Simulation summary

crystal  method  Mo-C separation at the saddle point for the dissociating bond [Å]  magnitude of the imaginary vibrational wavenumber at the saddle point, slab kept rigid [cm⁻¹]  net Bader charge on the adsorbate in the activated complex [e]  ZPE difference between transition state and initial state [eV]
reaction Mo(CH2CHCH2)Cp(CO)* → MoCp(CO)* + CH2CHCH2* on Mo(110)  rev-vdW-DF2  3.28  35  -1.69  -0.03